DFT results

tetragonal Se$_{4}$SnZn$_{2}$ (space group I$\bar{4}$2m) (600 K) was studied in r2SCAN+rVV10, where its Λ$_{median}$ of heat-carrying phonons equals 35 nm, its median speed of heat-carrying phonons equals 1.9 km/s and its median τ of heat-carrying phonons equals 17 ps.
Within r2SCAN, orthorhombic Cr$_{2}$MoSi$_{6}$ (space group C222) (600 K) is found to have a Λ$_{median}$ of heat-carrying phonons of 18 nm, a median speed of heat-carrying phonons of 4.8 km/s and a median τ of heat-carrying phonons of 3.7 ps.
monoclinic CuI$_{2}$O$_{6}$ (space group P2$_{1}$) (300 K) was studied in r2SCAN, where its Λ$_{median}$ of heat-carrying phonons equals 15 nm, its median speed of heat-carrying phonons equals 2.1 km/s and its median τ of heat-carrying phonons equals 7.2 ps.
tetragonal AlPt$_{2}$SbZr$_{2}$ (space group I$\bar{4}$2d) (600 K) was studied in r2SCAN, where its Λ$_{median}$ of heat-carrying phonons equals 48 nm, its median speed of heat-carrying phonons equals 2.5 km/s and its median τ of heat-carrying phonons equals 17 ps.
beta-TeO2 (space group Pbca) (at 300 K) was studied in r2SCAN+rVV10, where its Λ$_{median}$ of heat-carrying phonons equals 25 nm, its median speed of heat-carrying phonons equals 2.0 km/s and its median τ of heat-carrying phonons equals 12 ps.
Ba2MnSi2O7 (space group P-421m) (at 600 K) was studied in r2SCAN+U, where its Λ$_{median}$ of heat-carrying phonons equals 19 nm, its median speed of heat-carrying phonons equals 2.5 km/s and its median τ of heat-carrying phonons equals 7.3 ps.
tetragonal Ba$_{3}$FeO$_{7}$Sb (space group I4mm) (600 K) was studied in r2SCAN+U, where its Λ$_{median}$ of heat-carrying phonons equals 14 nm, its median speed of heat-carrying phonons equals 2.6 km/s and its median τ of heat-carrying phonons equals 5.4 ps.
tetragonal Ag$_{2}$BaO$_{4}$ (space group I4$_{1}$/a) (600 K) was studied in r2SCAN, where its Λ$_{median}$ of heat-carrying phonons equals 33 nm, its median speed of heat-carrying phonons equals 2.3 km/s and its median τ of heat-carrying phonons equals 12 ps.
Sc2(TeO3)3 (space group P63/m) (at 300 K) was studied in r2SCAN, where its Λ$_{median}$ of heat-carrying phonons equals 21 nm, its median speed of heat-carrying phonons equals 1.8 km/s and its median τ of heat-carrying phonons equals 8.8 ps.
Within r2SCAN+rVV10, monoclinic BiS$_{3}$Y (space group P2$_{1}$/m) (300 K) is found to have a Λ$_{median}$ of heat-carrying phonons of 50 nm, a median speed of heat-carrying phonons of 1.9 km/s and a median τ of heat-carrying phonons of 24 ps.
trigonal Ag$_{2}$CaP$_{2}$Sr (space group P$\bar{3}$m1) (300 K) was studied in r2SCAN, where its Λ$_{median}$ of heat-carrying phonons equals 14 nm, its median speed of heat-carrying phonons equals 2.0 km/s and its median τ of heat-carrying phonons equals 6.9 ps.
trigonal Al$_{2}$S$_{14}$SiY$_{6}$ (space group P3) (600 K) was studied in r2SCAN, where its Λ$_{median}$ of heat-carrying phonons equals 15 nm, its median speed of heat-carrying phonons equals 3.0 km/s and its median τ of heat-carrying phonons equals 4.9 ps.
tetragonal S$_{2}$Zr$_{9}$ (space group I4$_{1}$/amd) (300 K) was studied in r2SCAN, where its Λ$_{median}$ of heat-carrying phonons equals 61 nm, its median speed of heat-carrying phonons equals 2.8 km/s and its median τ of heat-carrying phonons equals 20 ps.
Within r2SCAN+U, trigonal F$_{6}$MnZn (space group P$\bar{3}$1c) (300 K) is found to have a Λ$_{median}$ of heat-carrying phonons of 23 nm, a median speed of heat-carrying phonons of 2.6 km/s and a median τ of heat-carrying phonons of 7.8 ps.
Within r2SCAN, hexagonal FeO$_{8}$Pt$_{3}$ (space group P6$_{3}$mc) (300 K) is found to have a Λ$_{median}$ of heat-carrying phonons of 140 nm, a median speed of heat-carrying phonons of 2.8 km/s and a median τ of heat-carrying phonons of 33 ps.
cubic AsB (300 K) was studied in r2SCAN, where its Λ$_{median}$ of heat-carrying phonons equals 1300 nm, its median speed of heat-carrying phonons equals 3.6 km/s and its median τ of heat-carrying phonons equals 260 ps.